DFT results

Q: What does r²SCAN give for rhombohedral Ag1 Pd4 (R-3m)?
A: The density of states within about 0.2 eV of the Fermi level is 1.532 states/eV per atom.

Q: What does r²SCAN give for NiZn2Si (I4/mmm)?
A: The density of states within about 0.2 eV of the Fermi level is 0.377 states/eV per atom and the mean Fermi velocity is 7.053 10⁵ m/s.

Task: estimate the GW (G0W0@PBEsol) result for Pd (Fm-3m) (+1.6% uniaxial strain along [111]).
Answer: density of states within about 0.2 eV of the Fermi level 2.293 states/eV per atom and mean Fermi velocity 2.959 10⁵ m/s

Task: estimate the optB86b-vdW result for monoclinic Se1 Sn4 Te3 (C2).
Answer: density of states within about 0.2 eV of the Fermi level 0.280 states/eV per atom

Q: What does HSEsol give for trigonal C4 Si2 Ta1 Ti1 (P3m1)?
A: The density of states within about 0.2 eV of the Fermi level is 0.223 states/eV per atom, the shear modulus (Hill average) is 88.78 GPa, the Young's modulus (Hill average) is 234.1 GPa, the elastic constant C11 is 389.8 GPa, the elastic constant C12 is 129.7 GPa and the elastic constant C13 is 126.1 GPa.

Q: What does optB88-vdW give for WPt2Cu (Pmmm)?
A: The density of states within about 0.2 eV of the Fermi level is 0.696 states/eV per atom and the mean Fermi velocity is 4.648 10⁵ m/s.

Q: What does PBEsol give for tetragonal Ag1 Sc4 Zr1 (P4/mmm)?
A: The density of states within about 0.2 eV of the Fermi level is 1.470 states/eV per atom, the shear modulus (Hill average) is 32.18 GPa, the Young's modulus (Hill average) is 83.38 GPa, the elastic constant C11 is 111.6 GPa, the elastic constant C12 is 28.75 GPa and the elastic constant C13 is 58.90 GPa.

Task: estimate the LDA result for monoclinic Mg1 Ni4 Sb1 (C2/m).
Answer: density of states within about 0.2 eV of the Fermi level 0.714 states/eV per atom

Q: What does HSE06 give for tetragonal Pt1 Re1 Ti2 (P4/mmm)?
A: The density of states within about 0.2 eV of the Fermi level is 0.429 states/eV per atom and the mean Fermi velocity is 4.641 10⁵ m/s.

Q: What does PBEsol give for tetragonal Pt1 Ta6 W1 (I4/mmm)?
A: The density of states within about 0.2 eV of the Fermi level is 0.565 states/eV per atom, the shear modulus (Hill average) is 92.84 GPa, the Young's modulus (Hill average) is 246.4 GPa, the elastic constant C11 is 377.4 GPa, the elastic constant C12 is 160.7 GPa and the elastic constant C13 is 188.6 GPa.

Task: estimate the optB88-vdW result for rhombohedral Hf1 Te2 (R-3m).
Answer: density of states within about 0.2 eV of the Fermi level 0.177 states/eV per atom

Task: estimate the r²SCAN result for Au2CuSb2Sn (R3m) (remark: doubtful: it relaxed to a cell whose proportions differ from the given one's by over 8%).
Answer: density of states within about 0.2 eV of the Fermi level 0.398 states/eV per atom

Q: What does HSE06 give for TiMoRu3Ir3 (P4mm) (on the lattice of TiMoRu3Ni3)?
A: The density of states within about 0.2 eV of the Fermi level is 0.549 states/eV per atom.

Task: estimate the MS0 result for monoclinic Nb1 Pt1 Se4 (P2/m).
Answer: density of states within about 0.2 eV of the Fermi level 0.545 states/eV per atom

Q: What does MS-PBEl give for trigonal Al1 Co2 Si2 (P-3m1) (biaxial ε∥ = +2%, (0001) plane)?
A: The density of states within about 0.2 eV of the Fermi level is 0.322 states/eV per atom, the energy relative to the unstrained cell is 10.42 meV/atom and the mean in-plane stress, positive in tension is 6.767 GPa.

Q: What does r²SCAN give for hexagonal Al1 Au1 Zr1 (P63/mmc) (+3% strain along [11-20], no Poisson relaxation)?
A: The density of states within about 0.2 eV of the Fermi level is 0.767 states/eV per atom, the energy relative to the unstrained cell is 12.33 meV/atom and the uniaxial stress, positive in tension is 6.704 GPa.

Q: What does PBEsol+SOC give for Ti2Ge (I4/mmm)?
A: The density of states within about 0.2 eV of the Fermi level is 0.697 states/eV per atom and the mean Fermi velocity is 2.212 10⁵ m/s.

Task: estimate the TM result for tetragonal Co2 Mg1 Mn1 (P4/mmm).
Answer: density of states within about 0.2 eV of the Fermi level 0.784 states/eV per atom, mean Fermi velocity 2.252 10⁵ m/s, spin polarisation near the Fermi level 32.66 % and largest spin moment on one atom 2.116 μB

Task: estimate the PBEsol result for cubic Al1 Cu1 Pt1 Ti1 (F-43m).
Answer: density of states within about 0.2 eV of the Fermi level 0.411 states/eV per atom, mean Fermi velocity 2.603 10⁵ m/s, shear modulus (Hill average) 44.20 GPa, Young's modulus (Hill average) 122.5 GPa and Poisson's ratio (Hill average) 0.386

Q: What does PBEsol give for cubic perovskite BaNbO3 (Pm-3m) (5 GPa)?
A: The density of states within about 0.2 eV of the Fermi level is 0.234 states/eV per atom, the shear modulus (Hill average) is 103.0 GPa, the Young's modulus (Hill average) is 265.7 GPa, the elastic constant C11 is 394.6 GPa, the elastic constant C12 is 117.5 GPa and the elastic constant C44 is 84.40 GPa.

Q: What does r²SCAN give for tetragonal Cd4 S5 Sn1 (I4/mmm) (1 GPa)?
A: The density of states within about 0.2 eV of the Fermi level is 0.084 states/eV per atom.

Q: What does PBEsol give for ScPdAg4 (F-43m)?
A: The density of states within about 0.2 eV of the Fermi level is 0.680 states/eV per atom, the shear modulus (Hill average) is 36.68 GPa, the Young's modulus (Hill average) is 99.86 GPa, the elastic constant C11 is 169.9 GPa, the elastic constant C12 is 94.72 GPa and the elastic constant C44 is 36.09 GPa.

Task: estimate the HSEsol+SOC result for orthorhombic In2 La3 (Immm) (biaxial ε∥ = -2.4%, (010) plane).
Answer: density of states within about 0.2 eV of the Fermi level 0.584 states/eV per atom, energy relative to the unstrained cell 9.542 meV/atom and mean in-plane stress, positive in tension -2.104 GPa

Task: estimate the r²SCAN result for tetragonal Co1 Pt8 (I4/mmm) (15 GPa) (remark: doubtful: two programs disagree under PBEsol).
Answer: density of states within about 0.2 eV of the Fermi level 0.987 states/eV per atom and largest spin moment on one atom 2.291 μB

Task: estimate the vdW-DF-cx result for BaScIn2 (P4/mmm).
Answer: density of states within about 0.2 eV of the Fermi level 0.755 states/eV per atom and mean Fermi velocity 3.907 10⁵ m/s

Q: What does r²SCAN give for tetragonal Al8 Si1 (I4/mmm)?
A: The density of states within about 0.2 eV of the Fermi level is 0.383 states/eV per atom.

Q: What does PBEsol give for orthorhombic Cr1 Ti2 (Cmcm) (4 GPa)?
A: The density of states within about 0.2 eV of the Fermi level is 1.384 states/eV per atom.

Q: What does SCAN give for monoclinic C1 Ge4 Si3 (Pm) (biaxial ε∥ = -1.2%, (100) plane)?
A: The density of states within about 0.2 eV of the Fermi level is 0.108 states/eV per atom.

Q: What does r2SCAN+rVV10 give for cubic Ir1 Mg1 Ru1 Ti1 (F-43m) (biaxial ε∥ = -1%, (111) plane)?
A: The density of states within about 0.2 eV of the Fermi level is 0.646 states/eV per atom, the mean Fermi velocity is 4.726 10⁵ m/s, the energy relative to the unstrained cell is 3.140 meV/atom and the mean in-plane stress, positive in tension is -3.491 GPa.

Q: What does PBEsol give for NbMo (Cmmm)?
A: The density of states within about 0.2 eV of the Fermi level is 0.598 states/eV per atom, the mean Fermi velocity is 7.873 10⁵ m/s, the shear modulus (Hill average) is 82.39 GPa, the Young's modulus (Hill average) is 221.2 GPa, the Poisson's ratio (Hill average) is 0.342 and the longitudinal speed of sound in a polycrystal is 5.968 km/s.

Task: estimate the SCAN+rVV10 result for hexagonal Ti (P6/mmm).
Answer: density of states within about 0.2 eV of the Fermi level 0.869 states/eV per atom and mean Fermi velocity 2.201 10⁵ m/s

Task: estimate the WC result for orthorhombic Ba1 In2 (Imma) (biaxial ε∥ = -1.5%, (001) plane).
Answer: density of states within about 0.2 eV of the Fermi level 0.263 states/eV per atom, energy relative to the unstrained cell 2.761 meV/atom and mean in-plane stress, positive in tension -0.960 GPa